NbPdZn2 (space group P4/mmm) was studied in PBEsol, where its Debye temperature from elastic wave velocities equals 283.4 K.
CuAgSi4P6 (space group Cm) was studied in r2SCAN, where its Debye temperature from elastic wave velocities equals 488.3 K.
Within PBEsol, LaZnGe (space group Cmcm) is found to have a Debye temperature from elastic wave velocities of 338.8 K.
Pd8AgZn2 (space group Immm) was studied in PBEsol, where its Debye temperature from elastic wave velocities equals 273.7 K.
Within MACE-MPA-0 (machine-learned potential), Cs4TeSSe4 (space group Cm) is found to have a Debye temperature from elastic wave velocities of 115.4 K.
Rb2VF2Cl4 (space group C2/m) was studied in PBEsol, where its Debye temperature from elastic wave velocities equals 164.0 K.
Within PBEsol, ZrTe2 (space group C2/m) is found to have a Debye temperature from elastic wave velocities of 248.2 K.
Within r2SCAN, Ba4Mg4SiGe3 (space group Pm) is found to have a Debye temperature from elastic wave velocities of 238.4 K.
Within MACE-MPA-0 (machine-learned potential), BaGa2Te4 (space group Cccm) is found to have a Debye temperature from elastic wave velocities of 157.8 K.
Within PBEsol, La2AlSi (space group Pmc21) is found to have a Debye temperature from elastic wave velocities of 269.4 K.
Ba12Al2Zn (space group I4/m) was studied in PET-OMAD-S (machine-learned potential), where its Debye temperature from elastic wave velocities equals 120.0 K.
Within PBEsol, ScNiAl4 (space group P21/m) (remark: doubtful: it relaxed to a cell whose proportions differ from the given one's by over 8%) is found to have a Debye temperature from elastic wave velocities of 532.8 K.
Within SevenNet-0 (machine-learned potential), Cs2Ag2CrTe4 (space group C2/m) is found to have a Debye temperature from elastic wave velocities of 119.2 K.
Within SOGGA, Ti2Co3Ir2Pt (space group C2/m) is found to have a Debye temperature from elastic wave velocities of 484.5 K.
Within PET-MAD-S 1.6 (machine-learned potential), Cu2CdSiSe4 (space group Aem2) is found to have a Debye temperature from elastic wave velocities of 224.5 K.
Within PBEsol, scandium(III) telluride (space group C2/m) is found to have a Debye temperature from elastic wave velocities of 235.9 K.